First-principles data

amorphous ternary oxide containing indium and gallium in a mole ratio of 1 to 5, Ga atom (bonded to 5 O; 2.52 Å from the defect) at interstitial H (charge +1; as a hydroxyl; nearest metals Ga at 2.4 Å, Ga at 2.5 Å, Ga at 2.9 Å, In at 3.0 Å and Ga at 3.1 Å) / LAK on r2SCAN geometries (remark: such values missed their lab check; a learned potential made the glass; includes a lasting rearrangement of the glass) / ⁷¹Ga quadrupole coupling constant (C_Q): 22.2 MHz